Simulation summary

Q: What does HISS give for a (110)-oriented GaV2Ti2S8 surface [Imm2] (film thickness 4.8 Å) (remark: doubtful: it includes the strain energy of another functional's geometry)?
A: The surface energy is 0.32 J/m².

Q: What does r2SCAN meta-GGA give for the neutral point defect Ge_C in SnSi4C2Ge3 [Cm] (cell size N_atoms = 30)?
A: The avg. 1NN radial relaxation around the defect (+ outward, − inward) is 0.342 Å and the maximum displacement of a host atom from its unrelaxed position is 0.371 Å.

Task: estimate the DFT (PBEsol) result for Ga6PAs5 [P-4m2].
Answer: calculated largest energy gap near the Fermi level 0.627 eV and calculated energy gap between occupied and unoccupied states 0.627 eV

Q: What does DFT (PBEsol) give for the point defect As_Si in Ge7Si [P21/m] (1 in every 6 substituted)?
A: The calculated energy gap between occupied and unoccupied states is 0.000 eV.

Q: What does r2SCAN meta-GGA give for a 2D sheet of ReLi2Br6 [P-31m] (2 layers thick) (remark: not the ground state)?
A: The E_vac − E_CBM is 4.98 eV.

Q: What does r2SCAN meta-GGA give for CuAg3Cd2Ge2S2Te6 [P1] (remark: doubtful: the gap is so narrow that the bands may be inverted)?
A: The me* is 0.07 mₑ.

Q: What does r2SCAN+rVV10 give for Ni substituting for Cu in L12 AuCu3 [Pm-3m] (1 in 24)?
A: The substitutional energy is 0.15 eV.

Q: What does MS1 give for NbTaAg2O6 [P4/mmm] (remark: doubtful: it includes the strain energy of another functional's geometry)?
A: The energy of mixing ΔE_mix (reference states: AgTaO3 and AgNbO3, both in space group Pm-3m) is 0.129 meV/atom.

Q: What does PET-OMAD-S (machine-learned potential) give for a (001)-oriented Al2GaCa surface [Pnma] (film thickness 16.9 Å)?
A: The surface energy is 0.81 J/m².

Q: What does HSE06 hybrid DFT give for the neutral point defect Ni_P in NiHfP [Pnma] (supercell size: 24 atoms, reference: pure elements) (remark: doubtful: it includes the strain energy of another functional's geometry)?
A: The formation energy E_f is 2.25 eV.

Q: What does r2SCAN meta-GGA give for the point defect P_Se (3-fold site) in a sheet of Ta2PtS2Se4 (with 25% phosphorus)?
A: The mean density of states in a window of roughly ±0.4 eV centred on EF is 0.330 states/eV per atom.

Q: What does MS0 give for the neutral point defect v_Mg in Zn2CdMgO4 [I-4] (supercell size: 32 atoms, reference: pure elements) (remark: doubtful: it includes the strain energy of another functional's geometry)?
A: The formation energy E_f is 7.85 eV.

Q: What does PET-MAD-S 1.6 (machine-learned potential) give for RuYSb2 [P4/nmm]?
A: The average volume per atom is 23.0 Å³/atom.

Task: estimate the vdW-DF2 result for the neutral point defect Mg_Al in AlAgAu4Mg2 [R-3m] (supercell size: 32 atoms, reference: pure elements) (remark: doubtful: it includes the strain energy of another functional's geometry).
Answer: formation energy E_f -0.43 eV

Task: estimate the HSE06 hybrid DFT result for BiLaLi2Se4 [P2/m].
Answer: calculated largest energy gap near the Fermi level 1.975 eV and calculated energy gap between occupied and unoccupied states 1.975 eV

Task: estimate the r2SCAN+SOC result for the point defect Al_In in InIr2W [P4/mmm] (1 in every 8 substituted).
Answer: substitutional energy -1.06 eV

Task: estimate the HSE06 hybrid DFT result for ZnCrTi2 [P4/mmm].
Answer: calculated VBM–CBM gap 0.00 eV

Task: estimate the DFT (PBEsol) result for a (11-20)-oriented IrNaS2 surface [P-3m1] (film thickness 9.1 Å).
Answer: E_vac − E_CBM 4.23 eV

Q: What does MS0 give for a (010)-oriented CdMg2S2Se surface [Cmc21] (film thickness 10.7 Å) (remark: doubtful: it includes the strain energy of another functional's geometry)?
A: The surface energy is 0.51 J/m².

Q: What does DFT-LDA give for GaAl5Si6P6 [Cm] (remark: doubtful: it includes the strain energy of another functional's geometry)?
A: The energy of mixing ΔE_mix (reference states: AlSiP and GaSiP, both in space group R3m) is -2.567 meV/atom.

Q: What does HISS give for Ga2SeS [Cm] (remark: doubtful: it includes the strain energy of another functional's geometry)?
A: The energy of mixing ΔE_mix (reference states: GaSe and GaS, both in space group R3m) is 5.201 meV/atom.

Task: estimate the r2SCAN+rVV10 result for a sheet of CoSb2F12 [P-1] (1 layer).
Answer: E_vac − E_CBM 6.36 eV

Q: What does r2SCAN meta-GGA give for a (100)-oriented GaZn3Ba surface [I4mm] (film thickness 9.0 Å)?
A: The work function Φ is 3.41 eV.

Task: estimate the r2SCAN meta-GGA result for a 2D sheet of Si2Se.
Answer: E_vac − E_CBM 4.65 eV